First-principles data

Compound & Symmetry & Method & Remark & Bulk modulus K [GPa] \\
\hline
TaZnAl & P4/nmm, No. 129 & PET-OMat-S (machine-learned potential) & - & 123 \\
chalcopyrite ZnSiSb$_{2}$ & - & PET-OMAD-S (machine-learned potential) & - & 52 \\
SnMo$_{4}$S$_{3}$Se$_{7}$ & P3m1, No. 156 & rVV10 & - & 45 \\
Hf$_{3}$CN$_{2}$ & I4/mmm, No. 139 & SevenNet-l3i5 (machine-learned potential) & - & 260 \\
ZnHgSSe & Cc & Stillinger-Weber (force field) & - & 70 \\
CsCdAs & C2/m & PBEsol & - & 16 \\
HfTiMoNi & P4mm, No. 99 & PBEsol & - & 169 \\
Ti$_{4}$Nb$_{3}$ & R$\bar{3}$m, No. 166 & PET-OMAD-S (machine-learned potential) & doubtful: it relaxed to a cell whose proportions differ from the given one's by over 8% & 115 \\